DFT results

At the HSE06 level, AgSbSn2 in P4/mmm shows a formation energy of 0.2 eV/atom.
According to LDA+SOC, Na2AcYS4 in P2/m (remark: doubtful: it includes the strain energy of another functional's geometry) has a formation energy of -1.9 eV/atom.
At the HSE06 level, BaLi4As2 in R-3m shows a formation energy of -1.0 eV/atom.
At the RPA@r²SCAN level, In3P2 in P-3m1 shows a formation energy of 0.0 eV/atom.
At the PBEsol level, Zr2NbIr2 in Immm shows a formation energy of -0.6 eV/atom.
According to LDA, Cu2ZnSnO4 in C2/m (remark: doubtful: it includes the strain energy of another functional's geometry) has a formation energy of -1.4 eV/atom.
According to HSE06, ScGa2Zr3N6 in C2/m has a formation energy of -1.2 eV/atom.
According to PBEsol, Ti3Ir in Cmcm has a formation energy of -0.6 eV/atom.